First-principles data

At the r2SCAN meta-GGA level, the (001) surface of scheelite ScVO4 (5.3 Å thick) shows an EA of 4.84 eV.
At the HSE06 hybrid DFT level, Cr_Si in orthorhombic BeSiN2 (Pna21, #33) (1 out of 8) shows a computed widest DOS gap near the Fermi level EF of 3.659 eV, a computed gap between the highest occupied and lowest unoccupied levels of 3.659 eV, a M_tot per cell of 2 Bohr magnetons and a maximum site-projected spin moment of 1.750 Bohr magnetons.
According to HSE06 hybrid DFT, Zr6Al2InN3 (Cmcm, #63) (remark: doubtful: it includes the strain energy of another functional's geometry) has a formation energy referenced to the P63/mmc phases of Zr2InN and Zr2AlN of 6.465 meV per atom.
According to DFT (PBEsol), the (010) surface of Ba2Se3 (P-1) (9.8 Å film) has an EA of 2.03 eV.
According to DFT (PBEsol), a (001) film of Ti3Ni (about 8 Å thick, with Cu for the outermost Ni) has a nearest-neighbor distance averaged over all atoms of 2.501 angstrom, a separation of the outermost nuclei along the surface normal of 6.163 angstrom and a nearest-neighbour separation between a substitutional atom and the host film of 2.509 angstrom.
According to DFT (PBEsol), a film, in (100) orientation, of BaPt2Zn4 (film thickness ~8 Å, plane indexed on the ordered lattice, Mg replacing the outermost Zn atoms) has a D(E) averaged from about 0.2 eV below to about 0.2 eV above EF of 0.400 states/eV per atom.
At the DFT (PBEsol) level, neutral Zr_W in Zr2WMoC4 (P2/m, #10) (supercell size: 32 atoms) shows a D(E) averaged from about 0.4 eV below to about 0.4 eV above EF of 0.327 states/eV per atom.
At the HSE06 hybrid DFT level, In3Ga2AlN3As3 (Cm) (remark: doubtful: it includes the strain energy of another functional's geometry) shows a formation energy referenced to the P31m phases of Ga5AlN3As3 and In5AlN3As3 of -90.48 meV per atom.
At the HSE06 hybrid DFT level, the (110) surface of V8Co (I4/mmm, #139) (6.2 Å thick) shows a D(E) averaged from about 0.2 eV below to about 0.2 eV above EF of 0.806 states/eV per atom.
At the DFT (PBEsol) level, the (0001) surface of CaIrO3 (R-3) (14.5 Å film) shows a D(E) averaged from about 0.2 eV below to about 0.2 eV above EF of 0.542 states/eV per atom, a spin polarisation near the Fermi level of -58.79 % and a maximum site-projected spin moment of 0.525 Bohr magnetons.
According to HSE06 hybrid DFT, neutral Ti_Hf in Hf4TiCN4 (I4/m, #87) (30-atom simulation cell, with respect to the elemental phases) (remark: doubtful: it includes the strain energy of another functional's geometry) has an energy of formation of 0.11 eV.
According to TM, a neutral Ga vacancy (site 3 of 3) in Mg6InGa5 (C2/m) (24-atom cell) has a D(E) averaged from about 0.4 eV below to about 0.4 eV above EF of 0.389 states/eV per atom.